rev-vdW-DF2 run on the reaction SiH2Cl2* → SiH2Cl* + Cl* on Ni/Si-terminated NiSi(111) precovered with 1.3 iPr-amd per nm², 1.54 nm² cell, iPr-amd: N,N'-diisopropylacetamidinate (remark: this method missed its lab check on clean surfaces' barriers; the clean surface's cell may differ in width; the clean surface's value is doubtful; it binds differently on the clean surface) finished: transition-state destabilisation relative to the clean surface, both energies referenced to the gas (positive = less stable) = 0.09 eV
optB88-vdW//rev-vdW-DF2 run on RhCl3* + Si* → RhCl2* + SiCl* on Rh(111) predosed to 9.9 Si per nm², 1.01 nm² of surface per periodic cell (remark: the same calculation in rev-vdW-DF2 missed its lab check on clean surfaces' barriers; the clean surface's value is doubtful) finished: transition-state destabilisation relative to the clean surface, both energies referenced to the gas (positive = less stable) = -0.27 eV
r2SCAN+rVV10//rev-vdW-DF2 run on H abstraction from adsorbed AlH3(N(CH3)3) to give adsorbed AlH2(N(CH3)3) and adsorbed H on Ru(0001) with 11.8 F nm⁻² preadsorbed, 1.02 nm² of surface per periodic cell (remark: the same calculation in rev-vdW-DF2 missed its lab check on clean surfaces' barriers; the saddle has no imaginary mode on a rigid slab; the saddle is mainly another motion than the bond's breaking; the clean surface's value is doubtful) finished: transition-state destabilisation relative to the clean surface, both energies referenced to the gas (positive = less stable) = 0.38 eV
RPBE//rev-vdW-DF2 run on the reaction Al(CH3)2Cl* → Al(CH3)Cl* + CH3* on Al-terminated RuAl(100) precovered with 1.9 chd per nm², 1.61 nm² cell, chd: 1,3-cyclohexadiene (remark: the clean surface's cell may differ in width) finished: transition-state destabilisation relative to the clean surface, both energies referenced to the gas (positive = less stable) = 0.53 eV
RPBE//rev-vdW-DF2 run on Si3H8* → SiH3SiHSiH3* + H* on Ru/Si-terminated RuSi(110) (CsCl-type) with 14.4 Si per nm² already adsorbed, 0.97 nm² of surface per periodic cell (remark: the surface itself rearranges; the clean surface was searched harder than the layer; it binds differently on the clean surface) finished: transition-state destabilisation relative to the clean surface, both energies referenced to the gas (positive = less stable) = 2.62 eV
RPBE//rev-vdW-DF2 run on the reaction Ir(EtCp)(chd)* → Ir(cyclo[C(CHCH3)CHCHCHCH])(chd)* + H* on Ir(211) precovered with 5.5 H per nm², 1.82 nm² cell, chd: 1,3-cyclohexadiene (remark: the clean surface's value is doubtful) finished: transition-state destabilisation relative to the clean surface, both energies referenced to the gas (positive = less stable) = 2.10 eV
optB88-vdW//rev-vdW-DF2 run on reaction H2* → 2 H* on Si-terminated tetragonal WSi2(112) precovered with 4.8 CH per nm², 1.24 nm² of surface per periodic cell (remark: the same calculation in rev-vdW-DF2 missed its lab check on clean surfaces' barriers; the surface itself rearranges; it binds differently on the clean surface) finished: transition-state destabilisation relative to the clean surface, both energies referenced to the gas (positive = less stable) = -0.05 eV
r2SCAN+rVV10//rev-vdW-DF2 run on MoCl5* → MoCl4* + Cl* on Mo(321) precovered with 16.2 B/nm², 1.11 nm² of surface per periodic cell (remark: the same calculation in rev-vdW-DF2 missed its lab check on clean surfaces' barriers; the search may have missed a lower arrangement of the layer; the clean surface was searched harder than the layer; the clean surface's value is doubtful) finished: transition-state destabilisation relative to the clean surface, both energies referenced to the gas (positive = less stable) = 3.56 eV
optB88-vdW//rev-vdW-DF2 run on elementary step NbBr5* → NbBr4* + Br* on NbSi2(10-12) (Si termination) with CH3 pre-adsorbed at 6.5 per nm², 1.53 nm² of surface per periodic cell (remark: the same calculation in rev-vdW-DF2 missed its lab check on clean surfaces' barriers; the barrier may be far too high, as the path may not begin at the reactant's lowest pose; the surface itself rearranges; the layer rearranges into a higher form than its reference, and a lower one may exist; may include a further rebuilding of the surface; only an estimate, as no saddle converged; it binds differently on the clean surface) finished: transition-state destabilisation relative to the clean surface, both energies referenced to the gas (positive = less stable) = 2.52 eV
r2SCAN+rVV10//rev-vdW-DF2 run on reaction SiHCl3* → SiHCl2* + Cl* on Si-terminated IrSi(011) (axes b < a < c) precovered with 2.5 CH2CHCH2 per nm², 1.57 nm² of surface per periodic cell (remark: the same calculation in rev-vdW-DF2 missed its lab check on clean surfaces' barriers; the barrier may be too high, as the path starts above the reactants' lowest state; the layer rearranges into a higher form than its reference, and a lower one may exist; the clean surface's value is doubtful; the saddle is mainly another motion than the bond's breaking; further bonds break past the saddle) finished: transition-state destabilisation relative to the clean surface, both energies referenced to the gas (positive = less stable) = 0.91 eV
rev-vdW-DF2 run on MoSi2(112) surface reaction SiHCl3* → SiHCl2* + Cl* (tetragonal structure, Si-terminated slab, 8.1 at./nm² of preadsorbed Cl), 1.24 nm² of surface per periodic cell (remark: this method missed its lab check on clean surfaces' barriers; the layer has a lower arrangement that the search missed; the surface itself rearranges; the layer rearranges into a higher form than its reference, and a lower one may exist; may include a further rebuilding of the surface; it binds differently on the clean surface) finished: transition-state destabilisation relative to the clean surface, both energies referenced to the gas (positive = less stable) = 2.16 eV
rev-vdW-DF2 run on reaction HI* → H* + I* on Ni-terminated δ-Ni2Si(100) (axes b < a < c) precovered with 6.7 I per nm², 1.05 nm² of surface per periodic cell (remark: this method missed its lab check on clean surfaces' barriers; the barrier may be too high, as the path starts above the reactants' lowest state; the saddle is mainly another motion than the bond's breaking; the clean surface's value is doubtful) finished: transition-state destabilisation relative to the clean surface, both energies referenced to the gas (positive = less stable) = 0.42 eV